| Compound | Symmetry | Method | Remark | Bulk modulus divided by modulus of rigidity | Longitudinal speed of sound [km s⁻¹] | Transverse sound velocity [km s⁻¹] | Mean acoustic wave velocity [km s⁻¹] | Debye temp. [K] | κL,min [W/(m·K)] |
|---|---|---|---|---|---|---|---|---|---|
| EuSi (europium monosilicide) | Cmcm | r2SCAN | metallic, and in good metals electrons carry most of the heat | 1.44 | 4.18 | 2.51 | 2.77 | 283 | 0.60 |